crystal, symmetry, case, theory, remark, result
BaBi2O4, C2/m, -, hybrid DFT (HSE06), -, calculated band gap 3.8 eV
chalcopyrite CuAlS2, I-42d, -, a search for surface states (r2SCAN), may differ on a face or cut of like energy, calculated band gap narrowing due to unoccupied surface states 0.15 eV; calculated extent of occupied surface states into the band gap 0.00 eV; calculated energy range of the band gap covered by surface states 0.15 eV
Pd6Ag3Te, No. 11, -, hybrid DFT (HSE06), -, calculated band gap 0.0 eV
Ca5P8, No. 12, -, "the study of doping limits (r2SCAN, against HSE06's band edges)", -, "n-type doping limit below the conduction band minimum -0.23 eV; lowest Fermi level attainable by p-type doping, referenced to the VBM -0.08 eV"
BaAg2In2, No. 62, (1 1 2) face, DFT (r2SCAN), -, surface energy σ 0.7 J m-2
Mg4As2S, No. 122, (1 0 0) face, DFT (r2SCAN), may be polar, surface energy σ 0.8 J m-2
GaAlAsP, No. 25, -, r2SCAN+rVV10, -, bulk modulus K 83 GPa
Ag2HgSiTeSe3, Cm, neutral Se vacancy, r2SCAN+rVV10, -, change in net magnetic moment per vacancy 0.00 μB